DFT results

vacuum-separated HfO2 (112) slab containing 3 cation planes and constructed from the tetragonal structure (space group P42/nmc), 3.6 x 3.6 x 5.2 Å reference cell for hkl, uncovered surfaces, symmetry kept fixed by r2SCAN+rVV10 (remark: not checked against measurements; keeps its phase only while its symmetry is held) → surface energy γ (mean of both faces) 2.23 J m⁻², energy above the bulk monoclinic (P21/c) polymorph 1814.1 meV per cation, ΔE above the lowest-energy configuration found for the same film 282 meV per cation, magnitude of the vacuum potential step across the slab 0.00 eV
free-standing (110) slab of polar orthorhombic (Pca21) ZrO2 with 8 cation layers, polar axis [001], HF-covered surfaces (3 HF/37 Å² each) by one-shot HSE06 on r2SCAN+rVV10 orbitals and geometries (remark: not checked against measurements) → surface energy γ (mean of both faces, relative to the crystal and free HF at 0 K) -0.97 J m⁻², relative energy (references: bulk monoclinic P21/c and free HF, 0 K) -218.3 meV per cation, parent-crystal ΔE vs. bulk monoclinic (P21/c) 62.4 meV per cation, binding energy per adsorbed HF relative to the pristine film (negative for favorable binding) -1.933 eV
M-phase (P21/c) Hf0.5Zr0.5O2 (110) film with 8 layers of metal ions and vacuum on both sides, ordering: alternating Hf/Zr planes, biaxial strain: +3%, adsorbates: none by r2SCAN+rVV10 (remark: not checked against measurements) → surface energy γ (mean of both faces, relative to the equally strained crystal) 1.69 J m⁻², relative energy (unstrained monoclinic P21/c bulk taken as zero) 601.1 meV per cation, excess energy of the equally strained parent bulk over the zero-strain bulk monoclinic polymorph (P21/c) 65.8 meV per cation, magnitude of the vacuum potential step across the slab 0.01 eV